Formula  Space group  Theory  Result
Co3PtN  Pm-3m  DFT-r2SCAN  Co spin moment magnitude (with SOC) 1.68 Bohr magnetons; Pt spin moment magnitude (with SOC) 0.30 Bohr magnetons; net μ_spin (SOC) 5.53 μB per formula unit
FeCo2AuN  P4/mmm  DFT-r2SCAN  Fe spin moment magnitude (with SOC) 2.71 Bohr magnetons; Co spin moment magnitude (with SOC) 1.54 Bohr magnetons; net μ_spin (SOC) 6.10 μB per formula unit
U2Co3Ge  No. 194  DFT-r2SCAN  U spin moment magnitude (with SOC) 0.82 Bohr magnetons; Co spin moment magnitude (with SOC) 0.58 Bohr magnetons
PbPaBr6  No. 148  r2SCAN+rVV10  Pa spin moment magnitude (with SOC) 0.90 Bohr magnetons; net μ_spin (SOC) 0.93 μB per formula unit
Ac5U2S12  No. 12  r2SCAN+rVV10  U spin moment magnitude (with SOC) 1.40 Bohr magnetons
Sc4Co3Au  No. 123  DFT-r2SCAN  Sc spin moment magnitude (with SOC) 0.25 Bohr magnetons; net μ_spin (SOC) 2.09 μB per formula unit
Fe2CoPtN  P4/mmm  DFT-r2SCAN  Fe spin moment magnitude (with SOC) 2.77 Bohr magnetons; Co spin moment magnitude (with SOC) 1.52 Bohr magnetons; Pt spin moment magnitude (with SOC) 0.43 Bohr magnetons; net μ_spin (SOC) 7.79 μB per formula unit
CoIr5Ga6  No. 65  DFT-r2SCAN  Co spin moment magnitude (with SOC) 1.32 Bohr magnetons; net μ_spin (SOC) 1.08 μB per formula unit
Ni7Pt5  P1  DFT-r2SCAN  Ni spin moment magnitude (with SOC) 0.93 Bohr magnetons; Pt spin moment magnitude (with SOC) 0.31 Bohr magnetons; net μ_spin (SOC) 7.50 μB per formula unit
CrSnIrO6  P42nm  r2SCAN+U  Cr spin moment magnitude (with SOC) 2.31 Bohr magnetons; Ir spin moment magnitude (with SOC) 0.67 Bohr magnetons; net μ_spin (SOC) 1.16 μB per formula unit
PbFeF5  No. 15  r2SCAN+U  Fe spin moment magnitude (with SOC) 4.03 Bohr magnetons
Cs2NpSe3  C2/m  r2SCAN+rVV10  Np spin moment magnitude (with SOC) 2.92 Bohr magnetons
Cr2Rh9Ir  No. 123  DFT-r2SCAN  Cr spin moment magnitude (with SOC) 2.73 Bohr magnetons
KAm2Cl6  No. 162  r2SCAN+rVV10  Am spin moment magnitude (with SOC) 5.98 Bohr magnetons; net μ_spin (SOC) 12.70 μB per formula unit
Sc6VTe2  No. 189  DFT-r2SCAN  V spin moment magnitude (with SOC) 1.85 Bohr magnetons
AgNp2I8  C2/m  r2SCAN+rVV10  Np spin moment magnitude (with SOC) 3.64 Bohr magnetons; net μ_spin (SOC) 6.83 μB per formula unit
RuSbO4  P21/c  DFT-r2SCAN  Ru spin moment magnitude (with SOC) 0.57 Bohr magnetons
VFeRuIr  No. 47  DFT-r2SCAN  Fe spin moment magnitude (with SOC) 2.89 Bohr magnetons
TiPtZn  No. 189  DFT-r2SCAN  Ti spin moment magnitude (with SOC) 0.45 Bohr magnetons; net μ_spin (SOC) 0.57 μB per formula unit
LaTiOsO6  No. 149  DFT-r2SCAN  Os spin moment magnitude (with SOC) 1.34 Bohr magnetons
VRuPt2  No. 59  DFT-r2SCAN  V spin moment magnitude (with SOC) 0.71 Bohr magnetons; Ru spin moment magnitude (with SOC) 0.97 Bohr magnetons; Pt spin moment magnitude (with SOC) 0.20 Bohr magnetons; net μ_spin (SOC) 0.61 μB per formula unit
Tl3Cr2ZrSe6  No. 12  r2SCAN+rVV10  Cr spin moment magnitude (with SOC) 3.11 Bohr magnetons; net μ_spin (SOC) 6.95 μB per formula unit
Cs2K3PuO6  No. 12  r2SCAN+U  Pu spin moment magnitude (with SOC) 1.18 Bohr magnetons; net μ_spin (SOC) 0.97 μB per formula unit
Fe2Pt6B  No. 225  DFT-r2SCAN  Fe spin moment magnitude (with SOC) 3.59 Bohr magnetons
Ra2SrOsO6  I4/m  DFT-r2SCAN  Os spin moment magnitude (with SOC) 0.83 Bohr magnetons
TlPuO  No. 129  DFT-r2SCAN  Pu spin moment magnitude (with SOC) 4.16 Bohr magnetons; net μ_spin (SOC) 4.87 μB per formula unit
Tl4U3PuO12  No. 12  r2SCAN+U  Pu spin moment magnitude (with SOC) 3.40 Bohr magnetons
V4SiTe4S4  No. 216  DFT-r2SCAN  V spin moment magnitude (with SOC) 1.38 Bohr magnetons
Na4OsO5  No. 79  DFT-r2SCAN  Os spin moment magnitude (with SOC) 0.74 Bohr magnetons; net μ_spin (SOC) 1.86 μB per formula unit
HfFeH3  No. 63  DFT-r2SCAN  Fe spin moment magnitude (with SOC) 0.96 Bohr magnetons
Np2VCl8  C2/m  r2SCAN+U+rVV10  Np spin moment magnitude (with SOC) 3.53 Bohr magnetons; V spin moment magnitude (with SOC) 2.49 Bohr magnetons; net μ_spin (SOC) 4.76 μB per formula unit
HfMnNi6  No. 123  DFT-r2SCAN  Mn spin moment magnitude (with SOC) 3.70 Bohr magnetons; net μ_spin (SOC) 5.75 μB per formula unit